Calculated properties

1. orthorhombic C₂Si₂SnTi (space group Imm2): optB88-vdW (remark: doubtful: it includes the strain energy of another functional's geometry) enthalpy of formation 0.21 eV atom⁻¹
2. Li5TaO5 (space group C2/m), +0.8% uniaxial strain along [100]: optB88-vdW (remark: doubtful) effective mass of electrons 1.00 mₑ
3. Nowotny–Juza lithium zinc phosphide, uniaxial strain ∥ [001]: +0.5%: PBEsol E_strain 0.040 meV atom⁻¹
4. tetragonal HfZrO₄ (HZO) (space group I4̄m2): HSE06 computed energy band gap 5.75 eV